Simulation summary

1. NiPtMn2 (space group Pmmm, #47), (001) biaxial strain, ε = +1%: DFT (LDA) (remark: doubtful) unit cell dimension a 2.574 Å, length of lattice vector b 3.633 Å, c-axis length 4.946 Å, density ρ 13.05 g cm⁻³, nearest-neighbor distance averaged over all atoms 2.266 Å, shortest Pt–neighbor distance in the first coordination shell 2.473 Å
2. NiFeSi2O6 (space group C2/c, #15): PBE+U unit cell dimension a 9.646 Å, length of lattice vector b 9.006 Å, c-axis length 5.121 Å, conventional unit cell angle β 104.8 °